With PET-OMat-S (machine-learned potential), we obtain for the V_As^0 defect in CoCuAs in P4/nmm (24-atom simulation cell, with respect to the elemental phases) a formation energy of 2.03 eV.
With WC, we obtain for the Ge_Sn^0 defect (site 1 of 2) in Sn2Si6C7Ge in Cm (32-atom simulation cell, with respect to the elemental phases) (remark: doubtful: it includes the strain energy of another functional's geometry) a formation energy of -1.14 eV.
With DFT (PBEsol), we obtain for the V_In^0 defect (site 1 of 2) in In6YLa in P-6m2 (24-atom simulation cell, with respect to the elemental phases) a formation energy of 1.25 eV.
Calculations on the Si_Ge^0 defect (site 1 of 7) in Sn3Ge7Si6 in Cm (48-atom simulation cell, with respect to the elemental phases) with rev-vdW-DF2 (remark: doubtful: it includes the strain energy of another functional's geometry) yield a formation energy of 0.04 eV.
Calculations on the Pd_Ni^0 defect (site 1 of 3) in Al2Ni3PdHf2 in P-4m2 (32-atom simulation cell, with respect to the elemental phases) with DFT (r2SCAN) yield a formation energy of -0.18 eV.
With MACE-MPA-0 (machine-learned potential), we obtain for a neutral Te vacancy (site 3 of 5) in Zr2Pd3Te10 in P-1 (30-atom cell, from the pure elements) (remark: doubtful: it includes the strain energy of another functional's geometry) a formation energy of 0.29 eV.
With DFT (PBEsol), we obtain for the V_Ba^0 defect in IrBa2O6 in Fm-3m (72-atom simulation cell, with respect to the elemental phases) a formation energy of 8.22 eV.
Calculations on the V_Ga^0 defect (12-fold site) in Ga6Cu4La in P-6m2 (33-atom simulation cell, with respect to the elemental phases) with DFT (r2SCAN) yield a formation energy of 0.62 eV.